| formula | space group | system | theory | result |
|---|---|---|---|---|
| Ag2TlGaO4 | P-3m1, no. 164 | - | HSE06 hybrid DFT | single-crystal elastic constant C44 9.10 GPa; Poisson's ratio (Voigt–Reuss–Hill average) 0.396 |
| La3Ni2Au | P4/mmm | on the lattice of Y3Ni2Au | HSE06 hybrid DFT | computed band gap 0.00 eV |